Within DFT-PBEsol, a neutral Si vacancy (V_Si) (site 2 of 2) in ZrSi5N8 (No. 82) (28-atom supercell, referenced to the pure elements) (remark: doubtful: it includes the strain energy of another functional's geometry) is found to have an E_form of 8.1 eV. A freestanding sheet of GeCrTe3 (No. 148) (2-layer stack) was studied in r2SCAN+rVV10, where its magnetic moment equals 0.6 Bohr magnetons per atom. Within PET-MAD-S 1.6 (machine-learned potential), a Ga-on-Al substitution (Ga_Al) (site 7 of 8) in ScHf3Al12 (No. 99) (site fraction 1/24) is found to have a substitutional energy of 0.0 eV. Within DFT-PBE, Ga4ScAlN6 (No. 8) is found to have a calculated largest gap near E_F of 2.220 eV and a calculated ε(lowest unoccupied) − ε(highest occupied) of 2.220 eV. Within DFT-PBE, the (100) facet of IrCoNiSi6 (No. 107) (7.7 Å thick) is found to have a N(E) within ~0.2 eV of E_F of 0.309 states/eV per atom. A neutral vacancy (V_Se) in Se (No. 152) (27-atom supercell, referenced to the pure elements) was studied in PET-MAD-S 1.6+D3(BJ) (machine-learned potential) (remark: doubtful: it relaxed to a cell whose proportions differ from the given one's by over 8%), where its E_form equals 1.2 eV. MnTe2 (Pa-3) was studied in DFT (LDA), where its magnetic moment equals 1.1 Bohr magnetons per atom. Within r2SCAN+D4, a (110)-oriented slab of Na3Bi (with a thickness of about 13 Å) (remark: doubtful: the gap is so narrow that the bands may be crossed or inverted) is found to have a calculated smallest valence-to-conduction band gap at the same k-point of 0.062 eV.